Relaxed structures from a DFT study of an As vacancy near the interface of HfO2 on GaAs(110)

They can include metastable forms and reference structures, such as a clean host or a free molecule. Learned potentials proposed many of the starting structures, and made any amorphous part.

A periodic cell (As95Ga96H8Hf78O156, charge +1), relaxed in HSE06:
433
Lattice="11.3358 12.0234 0 -11.3358 12.0234 0 -0.0142 0.5917 27.5038" pbc="T T T"
As 7.055 12.135 0.002
As -4.305 12.143 0.144
Ga -3.137 14.299 0.123
Ga 8.212 14.294 0.107
As -10.073 12.129 0.307
As 1.236 12.129 0.314
As -4.436 16.404 0.293
As 6.9 16.394 0.286
As 1.345 4.029 0.449
Ga 2.819 14.068 0.442
As 1.313 16.059 0.446
Ga -2.642 10.367 0.498
Ga 8.704 10.372 0.478
Ga -8.484 14.06 0.45
Ga -2.825 6.154 0.637
Ga -8.656 10.161 0.579
Ga 2.648 10.152 0.575
Ga -2.823 18.189 0.636
As 1.276 8.08 0.73
As -3.998 8.308 0.66
As 7.34 8.318 0.654
As 1.302 20.11 0.727
Ga 2.624 6.031 0.801
Ga 2.621 18.048 0.802
As -1.514 2.174 2.194
Ga 5.85 12.211 2.198
As -1.54 14.192 2.222
Ga 0.031 0.229 2.405
As -7.015 10.248 2.403
As 4.309 10.245 2.37
Ga -5.477 12.218 2.382
Ga 0.004 12.25 2.411
As -7.03 14.146 2.45
As 4.298 14.141 2.417
Ga -5.678 16.203 2.417
Ga 5.66 16.196 2.41
Ga -0.009 4.073 2.469
As 4.32 6.216 2.506
Ga -5.635 8.239 2.51
Ga 5.702 8.244 2.503
Ga -0.04 16.103 2.473
As 4.321 18.231 2.503
As -1.373 6.129 2.571
As -1.396 10.254 2.59
As -1.37 18.17 2.57
As -1.366 22.274 2.557
Ga -0.096 8.203 2.716
Ga -0.06 20.233 2.715
As 7.084 12.196 4.348
Ga -2.871 14.151 4.315
Ga 8.523 14.18 4.3
As 1.484 4.143 4.427
Ga 2.88 10.243 4.404
Ga -8.434 10.269 4.434
As -9.9 12.24 4.441
As 1.436 12.238 4.43
Ga 2.93 14.185 4.449
As -4.256 16.177 4.424
As 1.479 16.183 4.405
As 7.082 16.171 4.418
Ga -2.863 6.153 4.502
Ga 2.861 6.183 4.491
As -4.229 8.197 4.505
As 7.112 8.201 4.495
Ga 8.505 10.226 4.504
Ga -2.89 10.252 4.524
Ga -8.391 14.164 4.477
Ga -2.861 18.181 4.499
Ga 2.869 18.222 4.491
As 1.475 8.214 4.556
As 1.495 20.252 4.574
As -4.323 12.207 4.657
As -1.406 2.183 6.338
As -1.365 14.202 6.295
Ga 0.028 4.173 6.396
As 4.268 10.209 6.428
Ga 5.705 12.198 6.374
Ga -5.674 16.182 6.424
Ga 0.066 16.234 6.399
Ga 5.695 16.198 6.444
Ga 0.027 0.192 6.466
As -1.399 6.181 6.463
As 4.284 6.186 6.489
Ga -5.68 8.222 6.463
Ga 0.041 8.171 6.537
Ga 5.684 8.202 6.473
As -7.061 10.241 6.487
As -1.373 10.218 6.47
Ga 0.073 12.213 6.481
As -7.049 14.172 6.529
As 4.289 14.194 6.475
As -1.396 18.209 6.46
As 4.287 18.21 6.494
Ga 0.018 20.223 6.526
As -1.387 22.229 6.488
Ga -5.595 12.204 6.946
Ga -2.565 14.577 8.339
As 1.436 4.21 8.389
Ga -8.529 10.172 8.448
As 7.125 12.188 8.369
Ga 8.528 14.204 8.357
As 1.476 16.213 8.392
Ga -2.803 6.153 8.468
Ga 2.878 6.182 8.501
As -4.272 8.168 8.486
As 1.466 8.183 8.519
As 7.098 8.218 8.475
Ga -2.537 9.829 8.537
Ga 2.87 10.2 8.45
Ga 8.558 10.195 8.505
As -9.917 12.206 8.493
As 1.457 12.205 8.496
Ga -8.518 14.228 8.478
Ga 2.878 14.2 8.478
As -4.281 16.25 8.453
As 7.092 16.195 8.457
Ga -2.803 18.25 8.465
Ga 2.876 18.223 8.504
As 1.422 20.187 8.518
Ga -5.604 12.177 9.826
As -1.354 2.204 10.339
Ga 5.692 12.192 10.35
Ga 0.069 4.195 10.384
As -7.111 10.255 10.418
As -7.057 14.133 10.427
As -1.331 14.223 10.37
Ga 0.094 16.255 10.383
As -1.399 6.169 10.469
As 4.27 6.21 10.524
Ga 5.662 8.232 10.466
Ga -5.709 8.254 10.491
As 4.216 10.219 10.479
Ga -11.304 12.209 10.539
Ga 0.079 12.207 10.532
As 4.255 14.181 10.493
Ga -5.729 16.182 10.47
Ga 5.639 16.206 10.454
As -1.401 18.202 10.465
As 4.266 18.235 10.527
Ga 0.057 20.173 10.546
As -1.335 22.188 10.515
Ga 0.102 8.1 10.551
As -1.281 10.153 10.571
As -4.123 12.161 11.948
As 7.292 12.187 12.212
Ga -2.898 14.256 12.234
As 1.563 4.151 12.321
Ga 8.502 14.306 12.256
As 1.534 16.194 12.35
Ga -2.948 6.214 12.372
As -4.305 16.214 12.439
As 7.032 16.219 12.449
Ga -2.95 18.234 12.368
As -4.305 8.231 12.465
As 7.035 8.232 12.465
Ga 8.58 10.123 12.505
Ga -8.564 10.235 12.472
Ga -2.806 10.155 12.501
Ga 2.749 10.211 12.5
As 1.477 8.109 12.589
As -9.964 12.232 12.634
Ga -8.386 14.118 12.551
Ga 2.92 14.152 12.588
As 1.478 20.156 12.565
Ga 2.991 6.132 12.659
As 1.369 12.233 12.65
Ga 2.977 18.177 12.655
Ga -5.614 12.08 13.836
Ga 5.687 12.102 13.938
Ga 0.024 4.49 14.144
As -1.303 2.346 14.194
As -1.356 14.351 14.168
Ga -0.021 16.514 14.155
As -1.646 6.229 14.403
Ga -0.164 8.197 14.416
As -7.146 10.244 14.384
As 4.167 10.235 14.413
As -1.656 18.274 14.405
Ga -0.139 20.23 14.42
Ga -5.689 8.243 14.516
Ga 5.653 8.248 14.517
As -6.937 14.055 14.512
Ga -5.634 16.181 14.532
Ga 5.694 16.185 14.538
Ga -0.227 12.242 14.634
Ga 11.133 12.238 14.63
As 4.351 14.084 14.565
As -1.549 10.201 14.659
As -1.528 22.223 14.678
As 4.309 6.181 14.756
As 4.292 18.207 14.754
H -2.387 14.414 15.273
H 8.996 14.437 15.297
O 1.17 5.069 15.431
O 1.136 17.058 15.449
O -4.765 11.72 15.502
O 6.478 11.69 15.607
H -4.73 8.463 15.732
H 6.609 8.473 15.735
O -4.317 16.154 15.962
O 7.016 16.156 15.965
O 0.397 8.037 16.306
O 0.403 20.047 16.314
O 0.079 0.747 16.511
O 0.078 12.775 16.505
Hf 4.366 11.949 16.623
Hf -6.979 11.974 16.574
Hf -3.009 5.624 16.738
Hf -3.009 17.649 16.738
Hf 1.567 6.273 16.829
Hf 1.566 18.281 16.824
O -2.676 7.893 17.206
O -2.676 19.919 17.212
O -2.283 3.825 17.312
Hf -1.102 9.072 17.333
Hf -4.108 11.613 17.323
O -2.277 15.849 17.303
Hf -1.102 21.096 17.332
O -4.805 6.306 17.437
Hf 7.225 11.619 17.393
O -5.476 13.221 17.413
O -8.262 13.251 17.44
O -4.805 18.329 17.437
O -8.601 10.79 17.46
O 2.734 10.778 17.483
O 3.076 13.238 17.467
O 5.855 13.229 17.473
O 3.236 7.504 17.63
Hf -4.414 14.895 17.619
Hf 6.92 14.9 17.631
O 3.24 19.53 17.626
Hf -0.951 2.345 17.652
O 2.889 4.936 17.712
O -5.968 10.533 17.687
O -2.807 13.342 17.692
O 8.53 13.342 17.704
Hf -0.952 14.366 17.655
O 2.894 16.957 17.709
O 5.365 10.529 17.776
O -2.367 10.663 17.793
O 8.972 10.663 17.815
O -6.247 15.813 17.855
O 5.091 15.819 17.867
Hf 4.636 5.953 18.014
Hf 4.637 17.98 18.016
O 0.234 5.566 18.05
Hf -10.038 12.22 18.055
Hf 1.292 12.216 18.06
O 0.244 17.589 18.065
O 1.076 2.482 18.208
O 1.076 14.498 18.212
Hf -7.63 9.327 18.448
Hf -8.135 15.065 18.388
Hf 3.204 15.062 18.39
Hf 3.698 9.314 18.478
O -2.618 5.962 18.74
O 0.058 10.434 18.661
O -2.617 17.984 18.74
O 0.06 22.465 18.669
Hf -3.913 7.579 18.925
Hf -3.918 19.598 18.929
O -0.518 0.954 19.133
O -0.711 7.959 19.058
O -0.528 12.969 19.129
O -0.709 19.984 19.06
O -6.056 7.767 19.224
O 5.273 7.759 19.231
O -4.101 11.792 19.452
O 7.254 11.798 19.495
Hf -0.79 5.949 19.646
Hf -2.034 11.717 19.58
Hf 9.326 11.718 19.597
O -0.92 3.478 19.678
O -4.185 15.252 19.658
O 7.152 15.253 19.668
O -0.924 15.494 19.676
Hf -0.79 17.977 19.65
O 2.148 9.094 19.865
O -3.653 9.285 19.875
O 7.668 9.281 19.877
O 2.157 21.13 19.852
O -9.395 12.725 19.978
O 1.93 12.714 19.987
O -6.996 14.184 20.04
O 4.334 14.181 20.049
O -6.425 17.264 19.985
O 4.906 17.268 19.99
O 2.245 3.766 20.055
O 2.244 15.788 20.053
O -7.107 10.369 20.183
O 4.207 10.367 20.22
Hf 0.717 2.426 20.439
Hf 0.155 9.183 20.371
Hf 0.715 14.445 20.438
Hf 0.163 21.204 20.37
Hf -5.051 10.496 20.643
Hf 6.276 10.488 20.654
O -4.091 6.83 20.824
O -4.091 18.85 20.828
Hf -2.562 3.406 20.933
Hf -2.566 15.427 20.929
O -2.414 13.284 20.97
O 8.94 13.288 20.978
Hf -5.81 15.492 20.97
Hf 5.522 15.49 20.974
O 0.664 6.382 21.051
O -1.225 10.619 21.07
O 0.666 18.408 21.053
O -1.216 22.636 21.079
O -1.94 5.298 21.227
Hf -7.842 12.634 21.242
Hf 3.488 12.624 21.247
O -1.935 17.318 21.231
Hf 5.256 6.812 21.258
Hf 5.257 18.845 21.251
O 3.286 7.075 21.452
O 3.286 19.102 21.45
Hf 2.263 5.17 21.572
O -5.913 12.118 21.604
O 5.418 12.114 21.617
Hf 2.264 17.192 21.568
O -1.281 8.061 21.68
Hf -8.214 9.175 21.724
Hf 3.116 9.171 21.744
O -1.281 20.082 21.684
O -6.055 8.842 21.878
O 5.281 8.833 21.885
O 0.163 1.295 22.088
O 0.898 3.698 22.123
O 0.153 13.317 22.085
O 0.898 15.719 22.119
O -4.123 16.361 22.116
O 7.212 16.362 22.119
O 1.134 8.928 22.228
O 1.144 20.949 22.221
O -3.804 10.867 22.334
O 7.523 10.852 22.347
O -7.23 16.306 22.251
O 4.099 16.299 22.251
O -8.272 11.07 22.548
Hf -3.17 6.266 22.581
O 3.052 11.068 22.565
O -8.443 13.9 22.593
O 2.886 13.891 22.597
Hf -3.165 18.287 22.583
Hf -2.144 9.586 22.735
O -5.41 14.346 22.716
O 5.924 14.346 22.718
Hf -2.141 21.608 22.742
O -2.026 2.999 22.858
Hf -1.676 12.925 22.862
Hf 9.668 12.934 22.873
O -2.031 15.013 22.854
Hf 0.192 7.256 23.061
Hf 0.196 19.279 23.061
O -5.469 6.518 23.176
O -5.463 18.538 23.181
O -3.599 8.278 23.327
O -3.593 20.295 23.337
O 1.773 5.905 23.388
Hf -5.081 12.28 23.398
Hf 6.254 12.277 23.408
O 1.773 17.924 23.385
O -1.357 6.066 23.618
O -1.353 18.091 23.626
Hf 0.957 2.412 23.748
Hf 0.948 14.435 23.746
O -1.311 11.149 23.796
O -1.306 23.176 23.797
Hf -5.537 8.656 23.91
Hf 5.804 8.655 23.914
O 3.523 8.848 23.952
O -7.809 8.862 23.951
O 7.907 13.167 24.045
Hf -7.114 15.066 23.969
Hf 4.217 15.065 23.969
Hf -3.745 15.206 24.016
Hf 7.588 15.211 24.012
O -3.433 13.163 24.056
O -1.093 8.607 24.182
O -1.08 20.634 24.183
O -5.791 10.611 24.301
O 5.534 10.608 24.307
O -3.534 5.326 24.479
Hf -7.916 11.368 24.549
O -6.748 12.974 24.483
O 4.587 12.979 24.49
O -3.528 17.343 24.48
O -0.613 1.45 24.615
Hf 3.413 11.381 24.557
O -0.625 13.472 24.609
O -9.614 12.428 24.663
O 1.71 12.433 24.677
O 2.423 3.221 24.846
O 4.001 5.047 24.794
O 2.416 15.245 24.84
O 3.998 17.068 24.79
O 0.181 4.24 24.907
O 0.175 16.258 24.904
O -5.421 15.564 25.019
O 5.913 15.567 25.018
O 0.87 7.287 25.171
Hf -5.524 17.711 25.193
Hf 5.808 17.711 25.191
O 0.883 19.31 25.17
Hf 2.025 5.256 25.292
O 0.939 9.874 25.347
Hf 2.022 17.278 25.289
O 0.96 21.896 25.343
Hf -1.528 5.096 25.373
Hf -0.044 11.675 25.4
Hf -1.529 17.116 25.381
Hf -0.028 23.694 25.396
O -5.652 7.628 25.558
O 5.692 7.625 25.561
Hf 2.534 8.546 25.671
Hf 2.551 20.565 25.677
O -2.527 3.383 25.788
O -2.533 15.401 25.803
Hf -0.617 8.58 26.084
Hf -0.6 20.6 26.084
O -7.917 10.318 26.317
O 3.399 10.32 26.316
O 3.097 6.78 26.427
O 3.101 18.791 26.428
O -1.603 6.782 26.573
O -1.342 10.438 26.609
O -1.598 18.81 26.573
O -1.324 22.456 26.6
H -7.427 14.637 26.81
H 3.871 14.633 26.796
H -4.907 8.842 26.965
H 6.43 8.85 26.96

A periodic cell (As95Ga96H8Hf78O156, net moment 1 μB), relaxed in HSE06:
433
Lattice="11.3358 12.0234 0 -11.3358 12.0234 0 -0.0142 0.5917 27.5038" pbc="T T T"
As 7.06 12.137 0.004
Ga -3.127 14.301 0.137
Ga 8.217 14.296 0.112
As -4.304 12.148 0.154
As -10.071 12.131 0.31
As 1.238 12.13 0.312
As -4.435 16.404 0.297
As 6.904 16.397 0.287
Ga 2.822 14.072 0.441
As 1.314 16.064 0.443
As 1.346 4.031 0.45
Ga -2.639 10.374 0.505
Ga 8.707 10.373 0.484
Ga -8.48 14.062 0.459
Ga -2.822 6.159 0.64
Ga -8.651 10.164 0.585
Ga 2.652 10.155 0.577
Ga -2.821 18.19 0.641
As 1.278 8.082 0.73
As -3.993 8.313 0.664
As 7.344 8.319 0.657
As 1.304 20.112 0.728
Ga 2.627 6.033 0.806
Ga 2.625 18.049 0.803
As -1.51 2.177 2.198
Ga 5.85 12.214 2.2
As -1.538 14.197 2.223
Ga 0.035 0.23 2.412
As 4.312 10.246 2.37
As -7.013 10.254 2.41
Ga -5.466 12.223 2.407
Ga 0.008 12.257 2.413
As 4.3 14.145 2.415
Ga -5.667 16.203 2.435
Ga 5.661 16.2 2.412
Ga -0.005 4.077 2.477
As 4.323 6.215 2.509
Ga -5.634 8.245 2.515
Ga 5.704 8.244 2.509
As -7.027 14.147 2.457
Ga -0.033 16.104 2.48
As 4.323 18.236 2.505
As -1.371 6.132 2.575
As -1.395 10.261 2.595
As -1.371 18.17 2.575
As -1.363 22.276 2.561
Ga -0.095 8.21 2.72
Ga -0.06 20.231 2.72
As 7.084 12.197 4.35
Ga -2.834 14.146 4.345
Ga 8.521 14.183 4.304
As 1.488 4.142 4.434
Ga 2.88 10.249 4.406
Ga -8.429 10.268 4.449
As -9.896 12.241 4.447
As 1.441 12.242 4.428
Ga 2.927 14.193 4.447
As -4.255 16.164 4.441
As 1.476 16.187 4.415
As 7.082 16.175 4.421
Ga -2.865 6.161 4.506
Ga 2.865 6.184 4.498
As -4.229 8.204 4.51
As 7.111 8.198 4.5
Ga 8.502 10.223 4.508
Ga -2.893 10.265 4.534
Ga -8.38 14.162 4.493
Ga -2.866 18.169 4.509
Ga 2.867 18.22 4.494
As 1.478 8.216 4.557
As 1.495 20.253 4.579
As -4.323 12.22 4.679
As -1.407 2.185 6.341
As -1.395 14.219 6.342
Ga 0.025 4.179 6.4
As 4.266 10.213 6.432
Ga 5.7 12.203 6.375
Ga 0.04 16.207 6.407
Ga 5.689 16.202 6.447
Ga 0.024 0.19 6.47
As -1.401 6.189 6.466
As 4.286 6.189 6.493
Ga -5.685 8.233 6.47
Ga 0.039 8.182 6.538
Ga 5.682 8.206 6.483
As -1.363 10.23 6.467
As -7.049 10.261 6.496
Ga 0.051 12.258 6.465
As -7.038 14.184 6.543
As 4.284 14.198 6.477
Ga -5.652 16.195 6.473
As -1.402 18.199 6.466
As 4.286 18.216 6.498
Ga 0.006 20.21 6.528
As -1.389 22.226 6.491
Ga -5.572 12.234 7.031
Ga -2.905 14.058 8.305
As 1.433 4.214 8.392
Ga -8.531 10.164 8.447
As 7.123 12.187 8.37
Ga 8.522 14.208 8.36
As 1.466 16.211 8.392
Ga -2.811 6.172 8.471
Ga 2.878 6.189 8.503
As -4.271 8.197 8.491
As 1.464 8.188 8.52
As 7.104 8.197 8.477
Ga -2.532 9.871 8.537
Ga 2.855 10.216 8.451
Ga 8.547 10.183 8.506
As -9.918 12.203 8.495
As 1.434 12.209 8.496
Ga -8.52 14.23 8.481
Ga 2.861 14.197 8.477
As -4.226 16.168 8.455
As 7.09 16.205 8.459
Ga -2.823 18.189 8.465
Ga 2.865 18.214 8.504
As 1.415 20.182 8.517
Ga -5.653 12.169 9.821
As -1.357 2.204 10.34
Ga 5.684 12.193 10.347
As -1.384 14.22 10.282
Ga 0.063 4.199 10.384
As -7.141 10.238 10.437
As -7.065 14.149 10.432
Ga -5.707 16.188 10.421
Ga 0.054 16.21 10.366
As -1.403 6.176 10.47
As 4.272 6.206 10.524
Ga 0.097 8.111 10.55
Ga 5.658 8.231 10.458
Ga -5.719 8.254 10.492
As 4.212 10.219 10.477
Ga 0.047 12.257 10.541
As 4.247 14.18 10.492
Ga 5.631 16.204 10.453
As -1.408 18.186 10.46
As 4.26 18.233 10.528
Ga 0.044 20.155 10.543
As -1.338 22.181 10.514
Ga 0.026 24.226 10.537
As -1.274 10.166 10.576
As -4.137 12.161 11.933
As 7.289 12.182 12.209
Ga -2.874 14.247 12.188
As 1.555 4.15 12.324
Ga 8.497 14.303 12.256
As 1.519 16.188 12.335
Ga -2.954 6.216 12.371
As -4.308 16.194 12.422
As 7.028 16.218 12.448
Ga -2.958 18.216 12.358
As -4.312 8.23 12.467
As 7.03 8.222 12.462
Ga 8.575 10.114 12.502
Ga -8.585 10.217 12.479
Ga -2.817 10.161 12.489
Ga 2.747 10.213 12.498
Ga -8.39 14.117 12.548
As 1.477 8.108 12.589
As -9.969 12.227 12.635
As 1.368 12.233 12.648
Ga 2.911 14.156 12.59
As 1.462 20.141 12.57
Ga 2.991 6.13 12.654
Ga 2.964 18.163 12.653
Ga -5.621 12.077 13.826
Ga 5.686 12.098 13.935
Ga 0.017 4.49 14.145
As -1.309 2.342 14.198
As -1.365 14.344 14.159
Ga -0.026 16.502 14.15
As -1.65 6.23 14.404
Ga -0.166 8.2 14.411
As -7.157 10.241 14.387
As 4.165 10.232 14.414
As -1.666 18.262 14.403
Ga -0.153 20.216 14.419
Ga -5.697 8.243 14.517
Ga 5.652 8.242 14.513
As -6.942 14.052 14.514
Ga -5.628 16.174 14.515
Ga 5.691 16.182 14.537
Ga -0.226 12.243 14.625
Ga 11.131 12.233 14.625
As 4.352 14.081 14.565
As -1.553 10.202 14.657
As -1.533 22.218 14.68
As 4.309 6.172 14.757
As 4.287 18.202 14.757
H -2.4 14.404 15.261
H 8.99 14.43 15.301
O 1.161 5.061 15.437
O -4.776 11.716 15.501
O 1.122 17.044 15.456
O 6.479 11.691 15.606
H -4.742 8.462 15.738
H 6.603 8.468 15.735
O -4.319 16.152 15.962
O 7.016 16.155 15.967
O 0.397 8.034 16.305
O 0.399 20.04 16.315
O 0.079 0.745 16.512
O 0.078 12.773 16.506
Hf 4.366 11.95 16.618
Hf -6.979 11.973 16.568
Hf -3.009 5.622 16.736
Hf -3.01 17.643 16.733
Hf 1.567 6.272 16.825
Hf 1.565 18.276 16.818
O -2.676 7.894 17.207
O -2.677 19.922 17.213
O -2.28 3.824 17.312
Hf -1.103 9.074 17.325
Hf -4.111 11.61 17.318
O -2.277 15.845 17.302
Hf -1.102 21.096 17.329
O -4.803 6.305 17.438
Hf 7.225 11.617 17.392
O -8.26 13.25 17.442
O -5.473 13.22 17.412
O -4.804 18.328 17.437
O -8.603 10.789 17.46
O 2.735 10.778 17.483
O 3.077 13.237 17.468
O 5.857 13.227 17.474
Hf -0.95 2.341 17.647
O 3.237 7.505 17.629
Hf -0.951 14.362 17.646
Hf -4.414 14.893 17.617
Hf 6.921 14.899 17.631
O 3.239 19.53 17.627
O 2.89 4.935 17.712
O -5.969 10.532 17.688
O -2.805 13.339 17.695
O 8.531 13.341 17.705
O 2.895 16.955 17.708
O 5.366 10.528 17.775
O -2.369 10.662 17.794
O 8.972 10.663 17.818
O -6.246 15.811 17.857
O 5.092 15.817 17.868
Hf 4.636 5.953 18.009
Hf 4.637 17.981 18.011
O 0.24 5.57 18.056
Hf -10.037 12.22 18.054
Hf 1.293 12.216 18.058
O 0.253 17.59 18.072
O 1.077 2.483 18.207
O 1.077 14.498 18.212
Hf -7.63 9.327 18.446
Hf -8.134 15.065 18.387
Hf 3.205 15.061 18.389
Hf 3.7 9.315 18.475
O -2.616 5.962 18.739
O 0.059 10.435 18.658
O -2.615 17.983 18.737
O 0.06 22.465 18.67
Hf -3.912 7.578 18.923
Hf -3.916 19.596 18.926
O -0.518 0.956 19.132
O -0.711 7.962 19.057
O -0.527 12.971 19.128
O -0.711 19.985 19.062
O -6.056 7.767 19.223
O 5.274 7.758 19.23
O -4.102 11.792 19.451
O 7.256 11.798 19.496
Hf -0.789 5.953 19.647
Hf -2.036 11.721 19.576
Hf 9.327 11.719 19.595
Hf -0.79 17.977 19.65
O -0.919 3.479 19.679
O -4.184 15.252 19.658
O 7.154 15.253 19.668
O -0.923 15.496 19.676
O 2.148 9.095 19.864
O -3.655 9.284 19.876
O 7.666 9.279 19.875
O 2.156 21.13 19.852
O -9.395 12.724 19.979
O 1.931 12.714 19.986
O -6.996 14.184 20.041
O 4.335 14.181 20.05
O -6.425 17.264 19.985
O 4.906 17.269 19.989
O 2.246 3.766 20.056
O 2.246 15.788 20.053
O -7.108 10.369 20.183
O 4.208 10.366 20.218
Hf 0.717 2.427 20.437
Hf 0.155 9.186 20.368
Hf 0.715 14.447 20.434
Hf 0.163 21.204 20.369
Hf -5.051 10.497 20.64
Hf 6.277 10.488 20.654
O -4.09 6.829 20.823
O -4.09 18.849 20.827
Hf -2.561 3.407 20.933
Hf -2.565 15.428 20.928
O -2.415 13.286 20.969
O 8.941 13.289 20.978
Hf -5.809 15.492 20.97
Hf 5.523 15.492 20.974
O 0.665 6.382 21.053
O -1.226 10.621 21.067
O 0.666 18.41 21.054
O -1.216 22.637 21.08
O -1.939 5.3 21.228
Hf -7.843 12.635 21.242
Hf 3.488 12.625 21.245
O -1.935 17.319 21.232
Hf 5.258 18.845 21.249
Hf 5.257 6.812 21.256
O 3.287 19.103 21.45
O 3.287 7.076 21.452
Hf 2.264 5.171 21.572
O -5.914 12.117 21.604
O 5.418 12.113 21.617
Hf 2.264 17.193 21.568
O -1.28 8.062 21.679
Hf -8.214 9.176 21.724
Hf 3.116 9.171 21.742
O -1.28 20.083 21.686
O -6.056 8.842 21.877
O 5.282 8.833 21.884
O 0.164 1.295 22.087
O 0.899 3.699 22.123
O 0.153 13.318 22.082
O 0.897 15.72 22.117
O -4.122 16.362 22.117
O 7.214 16.362 22.12
O 1.134 8.929 22.226
O 1.144 20.95 22.221
O -3.803 10.869 22.332
O 7.524 10.853 22.346
O -7.229 16.306 22.252
O 4.1 16.299 22.251
O -8.273 11.07 22.548
Hf -3.17 6.267 22.58
O 3.052 11.068 22.563
O -8.443 13.9 22.593
O 2.887 13.891 22.596
Hf -3.165 18.288 22.584
Hf -2.143 9.587 22.733
O -5.41 14.347 22.715
O 5.924 14.346 22.716
Hf -2.139 21.608 22.744
O -2.023 2.999 22.858
Hf -1.675 12.925 22.86
Hf 9.67 12.934 22.872
O -2.03 15.014 22.852
Hf 0.193 7.258 23.062
Hf 0.197 19.28 23.063
O -5.468 6.519 23.174
O -5.463 18.539 23.181
O -3.599 8.279 23.325
O -3.593 20.297 23.338
O 1.775 5.905 23.388
Hf -5.08 12.281 23.397
Hf 6.255 12.277 23.407
O 1.774 17.924 23.385
O -1.357 6.068 23.618
O -1.353 18.093 23.627
Hf 0.958 2.413 23.747
Hf 0.948 14.437 23.744
O -1.31 11.15 23.794
O -1.305 23.177 23.798
Hf -5.537 8.656 23.909
Hf 5.803 8.654 23.914
O 3.523 8.849 23.952
O -7.808 8.864 23.953
O 7.908 13.168 24.044
Hf -7.112 15.067 23.969
Hf 4.219 15.065 23.969
Hf -3.739 15.207 24.02
Hf 7.592 15.211 24.013
O -3.431 13.163 24.053
O -1.092 8.608 24.181
O -1.078 20.635 24.185
O -5.79 10.611 24.299
O 5.534 10.608 24.305
O -3.533 5.328 24.478
Hf -7.915 11.368 24.55
O -6.747 12.974 24.483
O 4.588 12.978 24.489
O -3.527 17.345 24.481
O -0.612 1.451 24.614
Hf 3.413 11.38 24.555
O -0.625 13.473 24.607
O -9.612 12.43 24.663
O 1.712 12.434 24.672
O 2.424 3.223 24.844
O 4.004 5.046 24.797
O 2.417 15.247 24.837
O 4.001 17.067 24.791
O 0.181 4.242 24.907
O 0.176 16.259 24.902
O -5.418 15.564 25.018
O 5.915 15.567 25.017
O 0.872 7.289 25.17
Hf -5.521 17.71 25.198
Hf 5.81 17.712 25.194
O 0.885 19.312 25.17
Hf 2.027 5.258 25.294
O 0.94 9.877 25.344
Hf 2.024 17.279 25.291
O 0.961 21.899 25.342
Hf -1.526 5.099 25.375
Hf -0.042 11.678 25.402
Hf -1.527 17.118 25.384
Hf -0.026 23.695 25.399
O -5.649 7.628 25.557
O 5.692 7.625 25.561
Hf 2.534 8.547 25.675
Hf 2.552 20.567 25.682
O -2.525 3.384 25.787
O -2.531 15.402 25.8
Hf -0.616 8.584 26.085
Hf -0.598 20.601 26.088
O -7.915 10.321 26.317
O 3.401 10.322 26.314
O 3.098 6.781 26.426
O 3.105 18.793 26.426
O -1.6 6.786 26.572
O -1.339 10.442 26.608
O -1.595 18.812 26.572
O -1.32 22.458 26.601
H -7.429 14.643 26.811
H 3.871 14.635 26.791
H -4.901 8.851 26.968
H 6.435 8.857 26.961
